With MS2, we obtain for Mg3Pt3As4 (P-43m) a density of states N(E) averaged over approximately E_F ± 0.2 eV of 0.501 states/eV per atom. With PET-OMat-S (machine-learned potential), we obtain for NbCoCu (Imma) (+1.2% uniaxial strain along [001]) a volume per atom of 13.4 A^3/atom. With LDA, we obtain for Sc2Cl3Br3 (R3) a calculated E_g of 2.92 eV. Calculations on ordered YIn0.5Ga0.5S3 (P-6m2) (at 6 GPa) with HSE06@PBE yield a calculated E_g of 1.45 eV. With GGA-PBEsol, we obtain for Si5Ge3Sn2 (R3m) (+1.2% uniaxial strain along [0001]) a volume per atom of 23.7 A^3/atom. Calculations on rutile NiF2 (P42/mnm) with GGA-PBE yield a CBM effective mass of 2.14 m₀. Calculations on Au3PS4 (Pmn2_1) with HSE yield a calculated smallest direct gap of 2.225 eV. With GGA-PBE, we obtain for CdBeSSe (P3m1) a ΔE_f of -0.62 eV/atom.